Calculated properties

Q: What does hybrid DFT (HSE06) give for a sheet of HfZrSn2Se8 (remark: doubtful: it includes the strain energy of another functional's geometry)?
A: The alloy formation energy referenced to the corresponding ZrSnSe4 and HfSnSe4 sheets is 0.166 meV atom⁻¹.